{"formula": "orthorhombic ordered Sn0.4Ge0.6Se", "sg": "Immm", "case": "(001)-plane biaxial strain: +3%", "xc": "r²SCAN", "longest center-to-vertex distance in the Ge coordination polyhedron [Å]": 2.986, "strain perpendicular to the (001) plane [%]": -1.760}
{"formula": "trigonal Nb3SnS5Se3", "sg": "P3m1", "xc": "r2SCAN+rVV10", "volume [Å³/atom]": 21}
{"formula": "orthorhombic Cd4SSe2Te", "sg": "Amm2", "xc": "vdW-DF-cx", "volume [Å³/atom]": 29}
{"formula": "Zr2VNi4Si4", "sg": "Imm2", "xc": "SOGGA", "density of states within about 0.4 eV of the Fermi energy [states/eV per atom]": 0.607, "spin polarization near the Fermi level [%]": 13.35, "maximum spin magnetic moment on a single atom [μB]": 0.769}
{"formula": "tetragonal HfTaO4", "sg": "P-421m", "xc": "PBEsol+SOC", "density of states within about 0.4 eV of the Fermi energy [states/eV per atom]": 0.487}
{"formula": "Na2TaBr6", "sg": "Fm-3m", "xc": "LAK", "density of states within about 0.2 eV of the Fermi energy [states/eV per atom]": 0.894}
{"formula": "tetragonal Li2TlAsS4", "sg": "I-42m", "case": "(100)-plane biaxial strain: +1%", "xc": "r²SCAN", "calculated lowest direct bandgap [eV]": 1.847}
{"formula": "Hf4NbN4", "sg": "I4/m", "xc": "PET-OMAD-S (machine-learned potential)", "modulus of rigidity (Hill average) [GPa]": 135.5, "Hill-averaged Young's modulus [GPa]": 340.6, "second-order elastic constant C11 [GPa]": 431.5, "second-order elastic constant C12 [GPa]": 158.5, "second-order elastic constant C13 [GPa]": 110.5, "second-order elastic constant C33 [GPa]": 479.9}